Simulation summary

HSE06 predicts that As6 Cs2 K1 Rb1 (Fmm2) (remark: doubtful: the cell and its end members may not have kept one structure) has an energy of mixing from CsRbAs3 and CsKAs3 in the Fmmm structure of 1.250 meV/atom.